Computed values

PET-OMAD-S (machine-learned potential) run on La3ScAs4 (Pm-3m, cubic) finished: E_mix (ref. ScAs and LaAs, both Fm-3m) = 92.02 meV per atom
DFT (PBE) run on LaSc3As4 (Pm-3m, cubic) (remark: doubtful: it includes the strain energy of another functional's geometry) finished: E_mix (ref. ScAs and LaAs, both Fm-3m) = 136.7 meV per atom